Computed values

HSE06-D3(BJ) run on alpha-cristobalite SiO₂ (101) surface carrying 4.9 × 10¹⁴ single silanols/cm², band of the torsion of OH bonded to Si (one mode per cell) at the reacting site after the step O-H* + HfI4 → O-HfI3* + HI, A_cell = 1.6 nm² (remark: such values missed their lab check in r2SCAN+rVV10; the product may have lower forms) finished: vibrational frequency in the harmonic approximation = 466 cm^-1